DFT results

monoclinic HfO2, Ru atom occupying a Hf lattice site, net spin 2 μB at charge +2 and 3 μB at charge +1 by r2SCAN (remark: a lower electronic state was found; from an extrapolated curve; such barriers missed their lab check, and real ones can be far lower) => Marcus barrier for electron capture in charge state +2 2.38 eV
4H-SiC in P63mc, Ir on Si's site, on the hexagonal site of Si, net spin 0 μB at charge +1 and 1 μB at charge 0 by HISS (remark: such barriers missed their lab check, and real ones can be far lower) => Marcus barrier for electron capture in charge state +1 1.32 eV, E_b,p (classical, CC diagram, q = 0 before capture) 2.44 eV, Marcus hole-capture barrier, q = 0 2.07 eV
diamond cubic Si in Fd-3m, #227, substitutional Pd dopant, net spin 1 μB at charge +1 and 0 μB at charge 0 by r2SCAN (remark: the spin is unsure; other motions may carry the capture; such barriers missed their lab check, and real ones can be far lower) => Marcus barrier for electron capture in charge state +1 0.35 eV
α-quartz SiO2 in P3221, #154, defect pair of a B atom occupying a Si lattice site and an O vacancy, net spin 0 μB at charge +1 and 1 μB at charge 0, in a metastable form at charge +1 by HSE06 (remark: other motions may carry the capture; the carrier changes its orbital on the way; such barriers missed their lab check, and real ones can be far lower) => Marcus barrier for electron capture in charge state +1 0.26 eV